Computed values

## KScH2O (space group #123)
r²SCAN, of the electrons alone, at long wavelengths results
refractive index: 1.967
birefringence: 0.202